Computed values

[HSE06 hybrid DFT] Ge dangling bond (backed by two Si and one Ge) with N in place of the Ge near the interface of SiO2 on relaxed Si0.25Ge0.75(001), 1.4 Å into the Si0.25Ge0.75 from interface 1 (remark: one site in one model; this method missed its lab check): isotropic hyperfine coupling constant A_iso of the 73Ge nucleus with the most spin density, charge state +1 = -134.9 MHz
[HSE06 hybrid DFT] oxygen vacancy near the GeO₂/Ge(111) interface, 0.6 Å into the amorphous GeO2 from interface 1, at a site bonded to 2 Ge (remark: one site in one model; this method missed its lab check): isotropic hyperfine coupling constant A_iso of the 73Ge nucleus with the most spin density, charge state +1 = -157.2 MHz